First-principles data

Br6 Gd1 K3 (C2) by r2SCAN+rVV10 -> average volume of potassium atoms by Bader partitioning 21.9 Å^3, average volume of gadolinium atoms by Bader partitioning 17.1 Å^3, average volume of bromine atoms by Bader partitioning 44.5 Å^3